Calculated properties

Formula & Space group & Case & Functional & Abbe number with spin-orbit coupling \\
\hline
TlLu(SO4)2 & No. 148 & gap: HSE06, wavelength: 589, thickness: 500 & an independent-particle absorption spectrum with spin-orbit coupling (PBE, with HSE06's shift) & 52.0 \\
PbCO3 & No. 160 & gap: HSE06, wavelength: 589, thickness: 500 & an independent-particle absorption spectrum with spin-orbit coupling (PBE, with HSE06's shift) & 26.4 \\